DFT results

[PET-MAD-S 1.6 (machine-learned potential)] Al2BN3, sheet, in-plane ε_xx = ε_yy = +1%: energy relative to the unstrained cell = 5.908 meV/atom, mean in-plane stress, positive in tension = 2.522 N/m
[r2SCAN+rVV10] thortveitite-type In2Ge2O7, uniaxial [001] strain of +1%: energy relative to the unstrained cell = 0.580 meV/atom, uniaxial stress, positive in tension = 1.453 GPa
[PBEsol] In2AlGaAs4 in Pm, uniaxial [100] strain of +1%: energy relative to the unstrained cell = 0.695 meV/atom, uniaxial stress, positive in tension = 0.880 GPa
[PET-OMat-S (machine-learned potential)] MnCoNi2 in Pmmm, +1.5% biaxial strain in the (010) plane, other dimensions held: energy relative to the unstrained cell = 5.341 meV/atom, mean in-plane stress, positive in tension = 4.784 GPa
[EAM (force field)] Fe4Co5Ni in P4/mmm, uniaxial [100] strain of -3%: energy relative to the unstrained cell = 1.679 meV/atom, uniaxial stress, positive in tension = -1.623 GPa
[PET-MAD-S 1.6 (machine-learned potential)] WIrO6 in P4/mmm, biaxial ε_∥ = -1%, (100) plane: energy relative to the unstrained cell = 3.493 meV/atom, mean in-plane stress, positive in tension = -4.198 GPa
[GFN1-xTB (tight binding)] CoNi3Si8 in Pmmm, biaxial ε_∥ = +2%, (001) plane: energy relative to the unstrained cell = 4.981 meV/atom, mean in-plane stress, positive in tension = 2.546 GPa
[MACE-MPA-0 (machine-learned potential)] HfSnSi2O8 in I-4m2, uniaxial [001] strain of -1%: energy relative to the unstrained cell = 1.227 meV/atom, uniaxial stress, positive in tension = -3.589 GPa
[PET-OMAD-S (machine-learned potential)] Hf2ZrNbO8 in Pmm2, uniaxial [100] strain of +1%: energy relative to the unstrained cell = 0.875 meV/atom, uniaxial stress, positive in tension = 2.628 GPa
[PET-MAD-S 1.6+D3(BJ) (machine-learned potential)] ZnO in F-43m, +0.8% uniaxial strain along [111]: energy relative to the unstrained cell = 0.376 meV/atom, uniaxial stress, positive in tension = 1.345 GPa
[PBE] Al3P2As in P3m1, +1% uniaxial strain along [0001], other dimensions held: energy relative to the unstrained cell = 1.095 meV/atom, uniaxial stress, positive in tension = 1.584 GPa
[PBE] magnesite (MgCO3) in R-3c, +3% biaxial strain in the (11-20) plane, other dimensions held: energy relative to the unstrained cell = 11.17 meV/atom, mean in-plane stress, positive in tension = 6.176 GPa
[SevenNet-0 (machine-learned potential)] TaWCo6 in P4/mmm, biaxial ε_∥ = -1.2%, (001) plane: energy relative to the unstrained cell = 2.587 meV/atom, mean in-plane stress, positive in tension = -3.044 GPa
[rigid-ion Morse (force field)] ordered Mg0.75Zn0.25O in Pmmm, +3.38% shear, axes [001] and [100]: energy relative to the unstrained cell = 3.227 meV/atom, shear stress = 3.265 GPa
[PBEsol] CaF2 in Fm-3m, biaxial ε_∥ = -3%, (001) plane: energy relative to the unstrained cell = 16.04 meV/atom, mean in-plane stress, positive in tension = -6.111 GPa
[r²SCAN] zincblende Si0.5Ge0.5, biaxial ε_∥ = -0.5%, (001) plane: energy relative to the unstrained cell = 0.553 meV/atom, mean in-plane stress, positive in tension = -0.840 GPa
[PET-OMAD-S (machine-learned potential)] Sc2TaBiN4 in P-6m2, +3% uniaxial strain along [1-100]: energy relative to the unstrained cell = 10.92 meV/atom, uniaxial stress, positive in tension = 9.443 GPa
[PET-MAD-S 1.6 (machine-learned potential)] TiVCo2Si2 in Pmn21, biaxial ε_∥ = -1.5%, (001) plane: energy relative to the unstrained cell = 5.799 meV/atom, mean in-plane stress, positive in tension = -5.166 GPa
[PBEsol] α-Zn3P2 in P42/nmc, +2% biaxial strain in the (100) plane, other dimensions held: energy relative to the unstrained cell = 6.713 meV/atom, mean in-plane stress, positive in tension = 3.390 GPa
[CHGNet 0.3.0 (machine-learned potential)] AlVRe2 in F-43m, +3% uniaxial strain along [001]: energy relative to the unstrained cell = -0.753 meV/atom, uniaxial stress, positive in tension = -0.576 GPa
[r²SCAN] ordered Sn0.5Ge0.5 in C2/m, biaxial ε_∥ = +2.25%, (001) plane (remark: doubtful: it includes the strain energy of another functional's geometry): energy relative to the unstrained cell = 3.420 meV/atom
[PBE+D3(BJ)] CO2 in Ima2, biaxial ε_∥ = +2%, (010) plane: energy relative to the unstrained cell = 7.121 meV/atom, mean in-plane stress, positive in tension = 6.154 GPa
[GFN1-xTB (tight binding)] Ga3P2As in P3m1, +3% shear, axes [11-20] and [0001]: energy relative to the unstrained cell = 2.025 meV/atom, shear stress = 0.947 GPa
[SevenNet-0 (machine-learned potential)] SnGe3Si2N8 in Pm, +6.75% shear, axes [001] and [010]: energy relative to the unstrained cell = 10.53 meV/atom, shear stress = 3.926 GPa